Computed values

[RPBE//rev-vdW-DF2] overall reaction Ir(CH2CHCH2)(CO)3 (g) + 9 H2O (g) → Ir (s) + 6 CO2 (g) + 23/2 H2 (g) (remark: this method missed its lab check, putting depositions too far uphill): electronic reaction energy ΔEr = 2.19 eV, thermodynamic driving force as ΔG of reaction at 200 °C, each gas at 1 bar = -3.33 eV, thermodynamic driving force as ΔG of reaction at 300 °C, each gas at 1 bar = -4.06 eV, thermodynamic driving force as ΔG of reaction at 400 °C, each gas at 1 bar = -4.83 eV